Computed values

Crystal & Space group & Case & Functional & Remark & Result \\
\hline
CdIn$_2$GeSbAs$_3$ & Cm & - & r²SCAN & - & isotropic shear modulus μ (Hill approximation) 27.16 GPa; aggregate Young's modulus Y (VRH) 69.88 GPa; maximum phonon frequency at Γ (simulation cell) 249.3 cm-1; mixing energy relative to CdIn$_2$GeAs$_4$ and CdIn$_2$GeSb$_4$ in the I$\bar{4}$2m structure 13.52 meV atom⁻¹; Poisson's ratio from the Hill-averaged bulk and shear moduli 0.286; polycrystalline longitudinal sound velocity 4.040 km/s \\
ordered Cd$_{0.75}$Zn$_{0.25}$O & P$\bar{4}$3m & (110)-plane biaxial strain: -0.5% & r²SCAN & - & volume 15 Å^3/atom \\
rhombohedral AuBa$_2$N & R$\bar{3}$m, No. 166 & - & GGA-PBEsol & - & electron effective mass 0.20 m₀ \\
CuGaSeS & I2$_1$2$_1$2$_1$ & - & HSE & - & calculated density 4.949 g/cc; mean distance to the closest neighbouring atom 2.340 Å; unit-cell edge length a 5.476 Å; lattice parameter b 5.528 Å; unit cell dimension c 10.83 Å; mean separation ⟨d⟩ between sulfur and its 4 closest neighbors 2.319 Å \\
VRu$_2$Si & Fm$\bar{3}$m & 5 GPa & LAK & not the ground state & density of states within about 0.2 eV of the Fermi energy 0.537 states/eV per atom; average electron speed at the Fermi level 2.166 10⁵ m/s; near-E$_F$ spin polarization 99.74 %; largest on-site spin moment 1.053 μB \\
SrCaPtCu & F$\bar{4}$3m & - & PET-MAD-S 1.6 (machine-learned potential) & without LO-TO splitting & top zone-centre optical mode 181 cm-1 \\
BaVN$_2$ & P4/nmm & - & PBEsol+DMFT & - & highest long-lived on-site d-electron moment in the paramagnetic (PM) phase 0.654 μB; highest instantaneous on-site magnetic moment of the d electrons 1.696 μB; ratio of the quasiparticle effective mass to the band mass 1.941 \\
ordered LiTe$_{0.25}$S$_{0.75}$ & P1 & - & r²SCAN & - & ΔE$_f$ -1.0 eV atom⁻¹ \\